DFT results

Crystal; Symmetry; Theory; Result
AgGa5Al4 intermetallic; C2/m; r2SCAN; "elastic constant (C11) 112 GPa; elastic constant (C12) 42.8 GPa; elastic constant (C13) 54.6 GPa; elastic constant (C22) 103 GPa; elastic constant (C23) 52.3 GPa; elastic constant (C33) 69.8 GPa"
BaLaAg2Sb2; P-3m1; r²SCAN+rVV10; "elastic constant (C11) 115 GPa; elastic constant (C12) 41.9 GPa; elastic constant (C13) 39.4 GPa; elastic constant (C33) 61.8 GPa; elastic constant (C44) 31.7 GPa; elastic constant (C14) 7.1 GPa"